Computed values

crystal  symmetry  system  method  remark  result
B1 Cu1 Ti1  Cmcm  -1.5% biaxial strain in the (001) plane  HSE06  -  density of states within about 0.2 eV of the Fermi energy 0.266 states/eV per atom; strain-induced change in total energy 6.020 meV per atom; half-trace of the in-plane stress tensor (compression negative) -5.977 GPa
Al1 In2 Y1  P4/mmm  -  rVV10  doubtful  density of states within about 0.2 eV of the Fermi energy 0.469 states/eV per atom; Fermi velocity averaged over the Fermi surface 6.488 10⁵ m/s
P1 Pt5 Ti1  P4/mmm  +0.75% shear strain between [110] and [001]  LDA  -  density of states within about 0.2 eV of the Fermi energy 0.620 states/eV per atom; strain-induced change in total energy 0.182 meV per atom; τ 0.519 GPa
B2 Fe1 Mn3  Fmm2  -1% biaxial strain in the (001) plane  GGA-PBEsol  -  density of states within about 0.2 eV of the Fermi energy 0.914 states/eV per atom; strain-induced change in total energy 2.068 meV per atom; half-trace of the in-plane stress tensor (compression negative) -4.512 GPa
Al3 Ta1  P6$_{3}$/mmc  -  HSE06  doubtful  density of states within about 0.2 eV of the Fermi energy 0.346 states/eV per atom
TiAl3-type TaPd$_{3}$  -  +3% biaxial strain in the (001) plane  WC  -  density of states within about 0.2 eV of the Fermi energy 0.398 states/eV per atom; Fermi velocity averaged over the Fermi surface 4.939 10⁵ m/s; strain-induced change in total energy 25.08 meV per atom; half-trace of the in-plane stress tensor (compression negative) 8.227 GPa
Nb2 V1 W3  P4/mmm  -  r²SCAN  -  density of states within about 0.2 eV of the Fermi energy 0.720 states/eV per atom
Al2 As1 Sb1  P4/nmm  -  LDA  doubtful  density of states within about 0.2 eV of the Fermi energy 0.388 states/eV per atom
Au1 In1 Se2  R3m  -  r²SCAN  -  density of states within about 0.2 eV of the Fermi energy 0.189 states/eV per atom; Fermi velocity averaged over the Fermi surface 3.337 10⁵ m/s
Pd2 Pt1  P$\bar{3}$m1  +3% biaxial strain in the (0001) plane  SCAN  -  density of states within about 0.2 eV of the Fermi energy 1.709 states/eV per atom; Fermi velocity averaged over the Fermi surface 3.303 10⁵ m/s; strain-induced change in total energy 23.70 meV per atom; half-trace of the in-plane stress tensor (compression negative) 7.808 GPa
Co2AlGe2  P-3m1  on the lattice of Co2AlSi2  r²SCAN  -  density of states within about 0.2 eV of the Fermi energy 0.295 states/eV per atom; intraband plasma frequency ω$_{p}$ (isotropic average) 4.535 eV; ω$_{p}$ (basal plane) 4.883 eV; ħω_p,c 3.746 eV; orientation-averaged ρλ product 14.05 10⁻¹⁶ Ω m²; basal-plane ρλ 11.95 10⁻¹⁶ Ω m²
Ag1 Ca1 Si2 Zn1  I$\bar{4}$m2  +1.5% biaxial strain in the (001) plane  MS2  -  density of states within about 0.2 eV of the Fermi energy 0.207 states/eV per atom
As2 Se1 Te2  Immm  -  GGA-PBEsol  -  density of states within about 0.2 eV of the Fermi energy 0.435 states/eV per atom; VRH shear modulus G 19.93 GPa; aggregate Young's modulus Y (VRH) 52.80 GPa; Poisson's ratio (Voigt–Reuss–Hill average) 0.325; longitudinal sound speed in the polycrystalline material 3.493 km s⁻¹; transverse elastic wave velocity in the polycrystal 1.779 km s⁻¹
Pb1 Ti1  Cmcm  -  HISS  -  density of states within about 0.2 eV of the Fermi energy 0.306 states/eV per atom; Fermi velocity averaged over the Fermi surface 3.649 10⁵ m/s
Pd2 Pt1 Ta1  P4/mmm  -  r²SCAN  -  density of states within about 0.2 eV of the Fermi energy 1.357 states/eV per atom; Fermi velocity averaged over the Fermi surface 2.301 10⁵ m/s
CaCu4As2  R-3m  +2.25% shear strain between [0001] and [1-100]  LDA  -  density of states within about 0.2 eV of the Fermi energy 0.210 states/eV per atom; strain-induced change in total energy 0.668 meV per atom; τ 0.609 GPa